At the r²SCAN level, Co$_{2}$CuSi$_{2}$ (P4/mbm) shows a density of states within about 0.4 eV of the Fermi level of 0.317 states/eV per atom. According to r²SCAN, Mg$_{4}$NiCu (P4/mcc) has a lattice constant a of 6.303 Å and a lattice constant c of 5.238 Å. At the BEEF-vdW level, Hf$_{6}$GaSb$_{2}$ (P-62m) shows a density of states within about 0.4 eV of the Fermi level of 0.410 states/eV per atom. At the HSE level, a sulfur-for-oxygen substitution (2-fold site) in WInO$_{4}$ (P2$_{1}$/c) (1 out of 16) (remark: doubtful: it includes the strain energy of another functional's geometry) shows a substitution energy of 3.55 eV. Measurements on undoped CuInS2 (I-42d) find a band gap of 1.53 eV (bulk). According to HSE, a chlorine-for-sulfur substitution in roquesite (copper indium sulfide) (1 out of 16) has a computed widest gap near the Fermi level of 0.982 eV and a computed gap between filled and empty levels of 0.000 eV. At the r2SCAN+SOC level, a neutral sulfur monovacancy (site 2 of 4) in Nb$_{6}$InS$_{8}$ (P3) (supercell of 30 atoms) shows a density of states within about 0.4 eV of the Fermi level of 0.337 states/eV per atom. At the HSEsol level, a carbon-for-nitrogen substitution (next to 3 In and 3 Sc) in ScInN$_{2}$ (C2/c) (1 out of 16) shows a computed widest gap near the Fermi level of 1.506 eV, a computed gap between filled and empty levels of 0.000 eV and a largest spin moment on one atom of 0.273 μB. At the optB88-vdW level, a neutral nitrogen monovacancy (next to 6 Ta) in Ta$_{3}$Nb$_{2}$C$_{2}$N$_{3}$ (P3m1) (supercell of 40 atoms) shows a density of states within about 0.4 eV of the Fermi level of 0.438 states/eV per atom.